| Formula | Symmetry | Functional | Average of the 12 shortest interatomic distances from the Ru site [angstrom] |
|---|---|---|---|
| Ta2VCo2Ru | C2/m | DFT (r2SCAN) | 2.651 |